Simulation summary

| crystal | functional | remark | solute segregation energy from the preferred site in bulk copper (negative for binding) [eV] |
|---|---|---|---|
| C grain-boundary diffusion in the Σ = 11 (113)[1-10] symmetric tilt GB of FCC Cu | r²SCAN | this method missed its lab check | -0.75 |